DFT results

Ag2BiInS4 in Pmn21 / r²SCAN+rVV10 / electric field gradient V_zz at Ag: -4.06 ×10²¹ V/m² / η_Q(Ag): 0.80 / electric field gradient V_zz at Bi: -12.3 ×10²¹ V/m² / η_Q(Bi): 0.04 / modulus of the bismuth nuclear quadrupole coupling e²Qq/h: 125 MHz / frequency of the uppermost Bi NQR line: 20.9 MHz